Computed values

zinc-blende ZnS(110) with a monolayer of H2S (one per top-layer Zn) that is one-third dissociated to SH and H, surface S atom (bonded to Zn, and to Ti of the adsorbate; accepting 2 H bonds from S; 0.1 Å below the adsorbate-free surface's top heavy atom) beside the adsorbed product of the step S-H* + TiCl4 → S-TiCl3* + HCl, surface coverage 0.82 nm⁻²
functional: r2SCAN on r2SCAN+rVV10 geometries
remark: the surface is metastable, as it has a lower form; the product may have lower forms
Bader atomic charge q(S) in the electronic ground state: -0.88 e
q_Bader(S) with the core hole (hole charge included): -0.55 e

Al3Nb (space group I4/mmm), S bound to the Nb vacancy, S coordinated by 8 Al
functional: DFT (r2SCAN)
QTAIM atomic charge q(S): -2.10 e
QTAIM atomic basin volume of S: 23.3 Å³

Mo2C (space group Pbcn), sulfur diffusing interstitially, ground state S on a C site with the C kicked out, highest saddle point for migration along [001], S coordinated by 5 Mo and 2 C, host Mo displaced from lattice sites
functional: DFT (r2SCAN)
QTAIM atomic charge q(S): -0.85 e
QTAIM atomic basin volume of S: 13.7 Å³

TiC (space group Fm-3m), sulfur in an interstitial position, most stable site, S replaces C and kicks it off its lattice site, S bonded to 6 Ti, displaced C off-lattice
functional: DFT (r2SCAN)
QTAIM atomic charge q(S): -1.24 e
QTAIM atomic basin volume of S: 16.1 Å³

an extra S atom in amorphous Ti35Si22N43, in one cell, at the most stable site, with nearby atoms Ti 2.44, Ti 2.48, Ti 2.51, Ti 2.56, N 2.72, Ti 2.77 Å away
functional: DFT (r2SCAN)
remark: a most stable site has a host atom moved to another place, and a lower one may have been missed; a learned potential made the glass
atoms-in-molecules (AIM) net charge on the S atom: -1.22 e
approximate partial volume of S: 14.8 Å³
change in supercell magnetic moment upon S insertion: 2.52 Bohr magnetons
largest displacement of any host atom (here Ti): 2.07 Å

hydroxylated wurtzite ZnO(0001) surface with 5.6 OH per nm² in bridge sites, S atom (bonded to H and C, and to Zn of the surface; donating an H bond to O) of intact adsorbed EtSH, surface coverage 0.92 nm⁻²
functional: r2SCAN on r2SCAN+rVV10 geometries
remark: the slab has an unscreened polarization field; at best metastable, as a reacted form is lower; a bond of the surface opens
Bader atomic charge q(S) in the electronic ground state: -0.10 e
q_Bader(S) with the core hole (hole charge included): -0.11 e
adsorbate's uptake of Bader electrons in response to core ionisation (overstates the charge transfer): 0.27

one sulfur atom introduced into the amorphous TiSi structure, in one cell, at the most stable site, with nearby atoms Ti 2.28, Ti 2.30, Ti 2.38, Ti 2.50, Ti 2.54, Ti 2.69, Ti 2.72 Å away
functional: DFT (r2SCAN)
remark: a most stable site has a host atom moved to another place, and a lower one may have been missed; a learned potential made the glass
atoms-in-molecules (AIM) net charge on the S atom: -1.56 e
approximate partial volume of S: 19.8 Å³
largest displacement of any host atom (here Si): 2.91 Å